First-principles data

Crystal, Symmetry, System, Method, Remark, Result
YAlN₂, #156, (101̄0) in-plane biaxial strain of -1.5%, DFT (r2SCAN), -, volume 14.0 Å³ per atom
ordered Rb₀.₇₅K₀.₂₅I, #65, "(001) in-plane biaxial strain of -3%, no out-of-plane cell relaxation", r2SCAN+D3(BJ)-ATM, without LO-TO splitting, top optical phonon 124 cm⁻¹
ordered Ta₀.₂₅Nb₀.₇₅Mo, #47, [010] axis strained uniaxially by +0.8%, DFT (r2SCAN), -, lattice constant a 3.214 Å; lattice constant b 4.587 Å; lattice constant c 9.063 Å; density 10.48 g/cm³; mean distance to the nearest neighbour 2.775 Å; shortest distance from Mo to its first shell of neighbours 2.772 Å
CaBa₄Se₃S₂, #8, -, DFT (r2SCAN), -, volume 33.3 Å³ per atom
ordered In₀.₅Ga₀.₅S, #160, [0001] axis strained uniaxially by -0.5%, HSE06+D3(BJ), without LO-TO splitting, top optical phonon 350 cm⁻¹
MgHfIrAl, #216, -, hybrid DFT (HSE06), -, volume 16.1 Å³ per atom
LiO₈, #5, (001) in-plane biaxial strain of -1.6%, hybrid DFT (HSE06), -, calculated band gap 0.00 eV
V₂CrS₆, #162, -, hybrid DFT (HSE06), -, net moment 0.45 μB per atom